Calculations on an O atom (neighbours Ga at 1.83 Å (which has 4 O), Zn at 1.89 Å (4 O), Ga at 1.92 Å (5 O)) in amorphous InGaZnO₄ cooled from the melt at 270 K/ps (no defects, quench #8, broadening = 1 eV, energy calibrated to expt. ZnO peak) with LAK with a full core hole on r²SCAN geometries (remark: such values missed their lab check; a learned potential made the glass) yield an O K-edge absorption onset at a cross section of 0.25 Mb of 532.43 eV, a spectral centroid Ec of the oxygen K-edge absorption in the range 528 to 548 eV of 538.86 eV, an O K-edge NEXAFS peak position (1st of 3) of 534.9 eV, an O K-edge photoabsorption peak location (no. 2 of 3) of 540.2 eV and an O K-edge absorption peak energy (3rd of 3 peaks) of 544.5 eV.
With LAK with a full core hole on r²SCAN geometries, we obtain for an O atom (of a hydroxyl; neighbours Ga at 1.84 Å (which has 5 O), Zn at 1.93 Å (4 O); H at 0.993 Å; 0.99 Å from the defect) at interstitial H (charge +1; as a hydroxyl; nearest metals Zn at 2.5 Å, Ga at 2.5 Å, Ga at 2.6 Å, Zn at 2.6 Å and Ga at 2.7 Å) in amorphous indium gallium zinc oxide with an atomic ratio of In:Ga:Zn = 1:4:1 (convolved with a 1 eV broadening function, energies calibrated on the observed peak of ZnO) (remark: such values missed their lab check; a learned potential made the glass) an O K-edge absorption onset at a cross section of 0.25 Mb of 534.06 eV, a spectral centroid Ec of the oxygen K-edge absorption in the range 528 to 548 eV of 539.96 eV and an O K-edge XAS peak position (only peak) of 539.1 eV.
With r²SCAN with a full core hole, we obtain for an O atom (of a hydroxyl; neighbours Zn at 2.08 Å (which has 4 O), Zn at 2.08 Å (5 O), In at 2.18 Å (5 O); H at 0.988 Å; 0.99 Å from the defect) at interstitial H (charge +1; as a hydroxyl; nearest metals Zn at 2.5 Å, Zn at 2.6 Å, Ga at 2.7 Å, In at 2.7 Å and In at 2.9 Å) in amorphous In-Ga-Zn oxide (In:Ga:Zn = 2:2:1) (1 eV broadening, energy scale calibrated to ZnO's measured peak) (remark: such values missed their lab check; a learned potential made the glass) an O K-edge absorption onset at a cross section of 0.25 Mb of 533.39 eV, a spectral centroid Ec of the oxygen K-edge absorption in the range 528 to 548 eV of 539.38 eV, an O K-edge NEXAFS peak position (1st of 3) of 536.8 eV, an O K-edge photoabsorption peak location (no. 2 of 3) of 538.7 eV and an O K-edge absorption peak energy (3rd of 3 peaks) of 541.5 eV.
With r²SCAN with a full core hole, we obtain for an O atom (neighbours Zn at 1.87 Å (which has 3 O), Zn at 1.96 Å (4 O), Zn at 1.97 Å (5 O), In at 2.26 Å (5 O); 2.96 Å from the defect) at an O vacancy (charge +2; the missing O was bonded to 1 Ga and 2 Zn; nearest metals Zn at 2.4 Å, Zn at 2.5 Å, Ga at 3.0 Å, Zn at 3.1 Å and Ga at 3.3 Å) in amorphous indium gallium zinc oxide with an atomic ratio of In:Ga:Zn = 1:1:2 (convolved with a 1 eV broadening function, energies calibrated on the observed peak of ZnO) (remark: such values missed their lab check; a learned potential made the glass) an O K-edge absorption onset at a cross section of 0.25 Mb of 531.76 eV, a spectral centroid Ec of the oxygen K-edge absorption in the range 528 to 548 eV of 538.87 eV, an O K-edge NEXAFS peak position (1st of 3) of 535.0 eV, an O K-edge photoabsorption peak location (no. 2 of 3) of 539.9 eV and an O K-edge absorption peak energy (3rd of 3 peaks) of 544.2 eV.